The reaction Ca-O + HF → Ca-F + H-O of one molecule with one Ca-O bond in amorphous phase of CaMgSi<sub>2</sub>O<sub>6</sub> (one 2.26-Å bond chosen as typical, the Ca under attack bonded to 6 O, the departing O to 1 Si and 3 Ca at 90°, 117° and 127° to that bond, in the reacted structure) was studied in r2SCAN+rVV10 (remark: a learned potential made the glass; other bonds change too; the molecule falls apart with no barrier; the attacked bond doesn't fully break), where its Bader charge on the attacked Ca atom equals 1.64 e, its leaving O Bader charge equals -1.52 e, its AIM charge on the fluorine atom from the reactant molecule equals -0.83 e and its Bader charge of the transferred hydrogen equals 0.68 e.